Calculated properties

perovskite compound SrTiO$_{3}$, (111) film clamped to the lattice of SrNbO3, space group Cc, pseudocubic axes a ≤ b ≤ c, single domain at 0 K and fixed strain / PBEsol (remark: the same calculation in r2SCAN+rVV10 missed its lab check; the cell is polar, so this may be a frozen ferroelectric's response; r2SCAN+rVV10 missed a lab check of how strain shifts anatase's soft mode; omits the quantum motion that keeps real SrTiO3 non-polar) / out-of-plane polarization change ΔP$_{⊥}$ under a field of 1 MV/cm applied in the softer sense 5.62 μC/cm2 / stored energy density U (E = 1 MV/cm, out of plane, softer polarity) 2.89 J/cm³
bare rutile TiO2(110), etch step SOCl2(g) → Cl (on 1 Ti) + SOCl (on 1 O and 1 Ti) (SOCl2 breaking its S-Cl bond), 1.15 nm² cell / ωB97M-V//r2SCAN+rVV10 (remark: not checked against measurements; sensitive to the slab's thickness) / adsorption energy of the unreacted molecule (negative = exothermic) -1.10 eV / reaction energy from the separated reactants to the product -2.34 eV